DFT-PBEsol run on ZrSiC2 (R3m) (remark: without LO-TO splitting) finished: highest Γ-point phonon frequency = 763 cm-1
DFT-PBEsol run on Li2SnCSiO7 (P21/m) finished: average of the 6 shortest interatomic distances from the Li site = 2.274 angstrom
PBE+D3(BJ) run on Sn2GeSe6 (C2/m), -1.2% biaxial strain in the (001) plane finished: strain energy per atom = 1.834 meV atom⁻¹, mean in-plane stress (negative in compression) = -0.992 GPa
DFT (LDA) run on SiIn (P63mc) finished: near-Fermi-level density of states (DOS, window half-width ≈ 0.2 eV) = 0.511 states/eV per atom, average v_F = 7.363 10⁵ m/s
DFT-r2SCAN run on Ga5PSb4 (P4/mmm) finished: volume = 21.7 Å³ per atom
PBE+D3(BJ) run on Sn3GeSSe7, sheet, -1% biaxial strain in its plane (remark: doubtful) finished: average electron effective mass = 0.34 m_e
rigid-ion Morse (force field) run on ZrGeSi2O8 (P2/m), +2% biaxial strain in the (100) plane finished: volume = 9.9 Å³ per atom
MACE-MPA-0 (machine-learned potential) run on wurtzite AlAs (P63mc) finished: polycrystalline shear modulus in the Voigt-Reuss-Hill approximation = 34.48 GPa, modulus of elasticity (Hill average) = 91.19 GPa, C11 = 132.6 GPa, C12 = 66.16 GPa, C13 = 53.11 GPa, C33 = 161.4 GPa; vs experimental value: AlAs (F-43m): shear modulus 44 GPa, Young's modulus 116 GPa